Simulation summary

When an O atom (neighbours Ga at 1.91 Å (which has 4 O), In at 2.21 Å (4 O), In at 2.33 Å (6 O), In at 2.42 Å (6 O); 1.95 Å from the defect) at an O vacancy (charge +2; the missing O was bonded to 3 In and 1 Zn; nearest metals In at 2.2 Å, Zn at 2.3 Å, In at 2.4 Å, In at 2.6 Å and Ga at 3.1 Å) in InGaZnO<sub>4</sub> (amorphous) (spectrum broadened by 1 eV, photon energies calibrated using the experimental ZnO peak) is calculated with LAK with a full core hole on r2SCAN geometries (remark: not checked against measurements; a learned potential made the glass), the O K-edge absorption intensity at the top of peak 1 of 3 (as a cross section) is 1.19 Mb, the O K-edge XAS peak cross-section (peak 2 of 3) is 0.46 Mb and the photoabsorption cross-section σ at the 3rd of 3 O K-edge peaks is 0.41 Mb.
When a defect pair of a La-for-Hf substitution and a H interstitial in monoclinic HfO<sub>2</sub> (P2<sub>1</sub>/c, monoclinic) (total magnetic moment 0 μB for q = 0 and 1 μB for q = -1) is calculated with r²SCAN (remark: one charge is never the lowest (negative U); one charge would lose its carrier to a band; such values missed their lab check), the lattice relaxation energy in charge state 0, starting from the relaxed structure of charge state -1 is 0.80 eV, the S<sub>HR</sub> in charge state 0, from the geometry of charge state -1 is 19, the effective vibrational energy ħΩ of the charge 0 state along the 0/-1 configuration coordinate is 34 meV and the effective vibrational energy ħΩ of the charge -1 state along the 0/-1 configuration coordinate is 24 meV.
When a Zr atom (bonded to 4 Cl, and to 5 Cu of the surface) of intact adsorbed ZrCl4 on bare Cu(111) slab (surface coverage 1.14 nm⁻²) is calculated with RPBE ΔSCF on r2SCAN+rVV10 geometries (remark: not checked against measurements; less sure for a transition metal in a compound), the zirconium 3d5/2 core-electron binding energy shift (ΔCEBE) from Zr bonded to 4 Cl in gaseous ZrCl<sub>4</sub>, after addition of the work function of the surface without adsorbate is -3.95 eV.
We ran HISS on near-interfacial V_O defect containing 2 added H atoms, a-Al<sub>2</sub>O<sub>3</sub> on a-InGa<sub>3</sub>Zn<sub>2</sub>O<sub>8</sub> (within non-crystalline Al<sub>2</sub>O<sub>3</sub>, 0.7 Å from interface no. 1) (remark: one site in one model; a lower structure may be missing; the passivant doesn't stay bonded at the defect; includes a wider rearrangement of the stack; an unsure charge correction; not checked against measurements) and found that its E<sub>reaction</sub> (passivation, H<sub>2</sub> reservoir) at E<sub>F</sub> = E<sub>midgap</sub> of amorphous InGa<sub>3</sub>Zn<sub>2</sub>O<sub>8</sub>, negative for exothermic is -4.29 eV.
When bis(cyclopentadienyl)dimethylhafnium adsorbed on a full inhibitor layer of pyridine (bound by pyridine → pyridine*; 2.5 per nm²), less one molecule per cell, on Ru(0001) (clean surface) (cell footprint 1.57 nm², gas pressure set to 10 Pa) is calculated with transition-state theory on optB88-vdW//r2SCAN+rVV10 (remark: not checked against measurements; with estimated vibrations), the lg θ<sub>eq</sub> for molecular adsorption at 250 °C, with no reactions considered is -1.9.
When ZrO<sub>2</sub>:Al (Pca2₁, 6.25% cation-site substitution, 1.56% of O sites vacant for charge balance) ((001)-oriented film at -3% epitaxial strain, biaxial, one Zr<sub>30</sub>Al<sub>2</sub>O<sub>63</sub> special quasirandom structure, uniform switching through the t-phase) is calculated with r²SCAN (remark: the same calculation in r2SCAN+rVV10 missed its lab check; real films switch at far lower fields), the intrinsic switching field from the maximum slope of the energy path, forward is 8.8 MV/cm and the intrinsic coercive field from the maximum slope of the switching path, backward is 7.1 MV/cm.
We ran HSE06 on r2SCAN geometries on a Zn atom (neighbours O at 1.90, 1.99 and 2.09 Å; H at 1.65 Å; nearest metal Zn at 2.77 Å; 1.65 Å from the defect) at an O vacancy holding one H (charge +1; as H on metal; the missing O was bonded to 1 In, 1 Ga and 2 Zn; nearest metals Zn at 2.0 Å, Zn at 2.0 Å, In at 2.5 Å, Ga at 2.9 Å and Ga at 3.2 Å) in non-crystalline In–Ga–Zn oxide with [In]:[Ga]:[Zn] = 3:1:2 (remark: such values missed their lab check; a learned potential made the glass) and found that its nuclear quadrupole coupling constant C_Q of ⁶⁷Zn is 20.2 MHz and its η (EFG) is 0.52.
We ran scalar-relativistic LDA on the P + Sn system (two neutral atoms in free space) (zero of energy at infinitely separated atoms, lowest electronic state obtained) (remark: not checked against measurements) and found that its interaction energy at a separation of 2 Å is -3.130 eV and its interaction energy at a separation of 2.2 Å is -3.769 eV.
We ran LC-ωPBE-D3(BJ)/SMD//B3LYP-D4 on the aqueous cleavage of the Ge-H bond of GeH(GeH3)2-H (a cluster model of germanium) by HF with acetic acid (3 further explicit waters, etchant at 1 mol/L, its parts already together, direct path with no adduct) (remark: this method missed its lab check) and found that its Gibbs free energy of association of the separated reactants into the reactant complex at 25 °C is 16.4 kJ mol⁻¹, its Gibbs free energy of activation for Ge–F bond formation, Ge–H bond cleavage and 5 H transfers at 25 °C relative to the separated reactants is 136.1 kJ mol⁻¹ and its ΔG(separated reactants → product complex) at 25 °C is 18.7 kJ mol⁻¹.
When the band of the antisymmetric deformation of SnH3 bonded to Ge (2 modes per cell) at the reacting site after the step SnH4(g) → SnH3* + H* (at the two atoms of one dimer (bare Ge and bare Ge)) on otherwise H-covered Si(001)-2×1 (2.4 nm² cell) is calculated with GGA-PBEsol (remark: not checked against measurements; the product may have lower forms), the infrared intensity per cell for polarization perpendicular to the surface is 6.4 km/mol.
We ran r2SCAN ΔSCF on r2SCAN+rVV10 geometries on a surface O atom (bonded to 3 Ti, and to Hf of the adsorbate; 0.5 Å below the adsorbate-free surface's top heavy atom) beside the adsorbed product of the step Hf(NMe2)4 → Hf(NMe2)3* + NMe2* on bare anatase TiO2(101) (coverage 0.86 per nm²) (remark: its lab check passed, but had no case like this; the product may have lower forms) and found that its O 1s binding energy (referenced to the vacuum level of the adsorbate-free surface, calibrated to one measured line) is 536.04 eV, its O 1s core-level shift with respect to the substrate line is 0.45 eV, its O 1s XPS shift due to initial-state effects, measured from the substrate's own peak is 0.25 eV and its screening component of the substrate-referenced oxygen 1s binding-energy shift is 0.20 eV.
We ran RPBE//rev-vdW-DF2 on CH2C adsorbed on Si-terminated ZrSi2(021) (axes c < a < b) (remark: the same calculation in rev-vdW-DF2 missed its lab check) and found that its formation energy relative to CH<sub>4</sub>(g) and H<sub>2</sub>(g) is 2.92 eV.